We ran RPBE//rev-vdW-DF2 on an adlayer of atomic F on Mo(321) (1.11 nm² cell) and found that its mean formation energy per adsorbate (0.9 per nm², against F2(g)) is -4.37 eV, its mean formation energy per adsorbate (3.6 per nm², against F2(g)) is -4.37 eV, its mean formation energy per adsorbate (5.4 per nm², against F2(g)) is -4.30 eV, its mean formation energy per adsorbate (7.2 per nm², against F2(g)) is -4.11 eV, its mean formation energy per adsorbate (10.8 per nm², against F2(g)) is -3.87 eV and its mean formation energy per adsorbate (16.2 per nm², against F2(g)) is -3.50 eV.
We ran rev-vdW-DF2 on CN(ads) on RhAl(110), mixed Al–Rh termination (simulation cell of 1.01 nm² in the surface plane) (remark: not checked against measurements; the surface itself rearranges; lies above a mixture of thinner and denser layers in rev-vdW-DF2; may be far too high, as forms that rebuild the surface were set aside) and found that its mean formation energy per adsorbate (9.9 per nm², against CH4(g), NH3(g) and H2(g)) is 2.98 eV.
We ran RPBE//rev-vdW-DF2 on an adlayer of EtCp on Co/Si-terminated CoSi(100) (simulation cell of 1.56 nm² in the surface plane) (remark: not checked against measurements) and found that its mean formation energy per adsorbate (0.6 per nm², against CH4(g) and H2(g)) is 7.87 eV, its mean formation energy per adsorbate (1.3 per nm², against CH4(g) and H2(g)) is 7.88 eV, its mean formation energy per adsorbate (1.9 per nm², against CH4(g) and H2(g)) is 8.06 eV, its mean formation energy per adsorbate (2.6 per nm², against CH4(g) and H2(g)) is 8.12 eV and its mean formation energy per adsorbate (3.8 per nm², against CH4(g) and H2(g)) is 8.69 eV.
When an adlayer of atomic Mo on Si-terminated hexagonal MoSi2(10-11) (1.07 nm² cell) is calculated with r2SCAN+rVV10//rev-vdW-DF2 (remark: not checked against measurements; the surface itself rearranges; at best metastable in rev-vdW-DF2; may be far too high, as forms that rebuild the surface were set aside), the mean formation energy per adsorbate (19.7 per nm², against Mo(s)) is 0.67 eV.
When an adlayer of atomic Al on Rh(211) (1.07 nm² cell) is calculated with optB88-vdW//rev-vdW-DF2 (remark: not checked against measurements; lies above a mixture of thinner and denser layers in rev-vdW-DF2), the mean formation energy per adsorbate (9.4 per nm², against Al(s)) is -1.74 eV, the mean formation energy per adsorbate (12.2 per nm², against Al(s)) is -1.54 eV and the mean formation energy per adsorbate (13.1 per nm², against Al(s)) is -1.42 eV.
We ran RPBE//rev-vdW-DF2 on Cp adsorbates on NbSi<sub>2</sub>(10-12) with Si termination (simulation cell of 2.05 nm² in the surface plane) (remark: not checked against measurements) and found that its mean formation energy per adsorbate (0.5 per nm², against CH4(g) and H2(g)) is 6.53 eV, its mean formation energy per adsorbate (1.0 per nm², against CH4(g) and H2(g)) is 6.56 eV, its mean formation energy per adsorbate (1.5 per nm², against CH4(g) and H2(g)) is 6.70 eV, its mean formation energy per adsorbate (2.0 per nm², against CH4(g) and H2(g)) is 6.78 eV, its mean formation energy per adsorbate (2.4 per nm², against CH4(g) and H2(g)) is 6.88 eV and its mean formation energy per adsorbate (3.4 per nm², against CH4(g) and H2(g)) is 7.01 eV.
When surface-bound HCOO on the (111) facet of iridium (simulation cell of 1.03 nm² in the surface plane) is calculated with rev-vdW-DF2 (remark: a forced packing, past saturation), the mean formation energy per adsorbate (10.7 per nm², against H2O(g), CH4(g) and H2(g)) is 1.94 eV and the mean formation energy per adsorbate (11.6 per nm², against H2O(g), CH4(g) and H2(g)) is 2.27 eV.
When C adlayer on the Si-terminated CoSi<sub>2</sub>(111) surface (simulation cell of 1.12 nm² in the surface plane) is calculated with RPBE//rev-vdW-DF2 (remark: not checked against measurements; the surface itself rearranges; at best metastable in rev-vdW-DF2; may be far too high, as forms that rebuild the surface were set aside), the mean formation energy per adsorbate (11.7 per nm², against CH4(g) and H2(g)) is 2.84 eV.
We ran optB88-vdW//rev-vdW-DF2 on surface-bound CHC on the Al-terminated (001) plane of theta-phase CuAl<sub>2</sub> (simulation cell of 1.46 nm² in the surface plane) (remark: not checked against measurements; the surface itself rearranges; the thin slab's top layer has slid) and found that its mean formation energy per adsorbate (5.5 per nm², against CH4(g) and H2(g)) is 3.17 eV.
We ran RPBE//rev-vdW-DF2 on a layer of SiH<sub>3</sub> adsorbates on the mixed Sc–Si termination of ScSi(010) (axis convention c < a < b) (simulation cell of 1.16 nm² in the surface plane) (remark: not checked against measurements) and found that its mean formation energy per adsorbate (0.9 per nm², against SiH4(g) and H2(g)) is -0.64 eV, its mean formation energy per adsorbate (1.7 per nm², against SiH4(g) and H2(g)) is -0.47 eV, its mean formation energy per adsorbate (2.6 per nm², against SiH4(g) and H2(g)) is -0.43 eV, its mean formation energy per adsorbate (3.4 per nm², against SiH4(g) and H2(g)) is -0.45 eV, its mean formation energy per adsorbate (4.3 per nm², against SiH4(g) and H2(g)) is -0.38 eV and its mean formation energy per adsorbate (5.2 per nm², against SiH4(g) and H2(g)) is -0.29 eV.
When the CHC adlayer on the Si-terminated ZrSi<sub>2</sub>(021) surface (c < a < b) (simulation cell of 0.92 nm² in the surface plane) is calculated with r2SCAN+rVV10//rev-vdW-DF2 (remark: not checked against measurements), the mean formation energy per adsorbate (1.1 per nm², against CH4(g) and H2(g)) is 3.02 eV, the mean formation energy per adsorbate (2.2 per nm², against CH4(g) and H2(g)) is 3.04 eV, the mean formation energy per adsorbate (3.3 per nm², against CH4(g) and H2(g)) is 3.07 eV, the mean formation energy per adsorbate (5.5 per nm², against CH4(g) and H2(g)) is 3.21 eV and the mean formation energy per adsorbate (6.6 per nm², against CH4(g) and H2(g)) is 3.23 eV.
We ran optB88-vdW//rev-vdW-DF2 on an adlayer of OH on Al-terminated Al3Ta(110) (1.4 nm² cell) (remark: not checked against measurements; the surface itself rearranges; may be far too high, as forms that rebuild the surface were set aside) and found that its mean formation energy per adsorbate (12.9 per nm², against H2O(g) and H2(g)) is -1.59 eV.
When an adlayer of atomic O on Si-terminated Mo3Si(110) (1.35 nm² cell) is calculated with RPBE//rev-vdW-DF2 (remark: not checked against measurements), the mean formation energy per adsorbate (0.7 per nm², against O2(g)) is -2.62 eV.
When CH<sub>3</sub>CH(CH<sub>3</sub>)O on γ-phase TiAl(110) with Al termination (simulation cell of 1.37 nm² in the surface plane) is calculated with rev-vdW-DF2 (remark: not checked against measurements; the surface itself rearranges; at best metastable in rev-vdW-DF2; may be far too high, as forms that rebuild the surface were set aside), the mean formation energy per adsorbate (8.8 per nm², against CH4(g), H2O(g) and H2(g)) is 2.98 eV.
We ran RPBE//rev-vdW-DF2 on an acac overlayer on the (10-15) face of ruthenium (1.69 nm² cell, acac: acetylacetonate) (remark: not checked against measurements; a forced packing, past saturation) and found that its mean formation energy per adsorbate (4.7 per nm², against CH4(g), H2O(g) and H2(g)) is 7.21 eV.
When a CH adlayer on the Si-terminated PtSi(011) surface (axes b < a < c) (simulation cell of 1.58 nm² in the surface plane) is calculated with r2SCAN+rVV10//rev-vdW-DF2 (remark: not checked against measurements; may be too high, as it was run without spin), the mean formation energy per adsorbate (0.6 per nm², against CH4(g) and H2(g)) is 2.08 eV.